{"compound": "CrB-type ScSi", "space_group": "Cmcm", "method": "CHGNet 0.3.0 (machine-learned potential)", "lowest optical phonon at the zone centre (negative if imaginary) [cm⁻¹]": 79.51}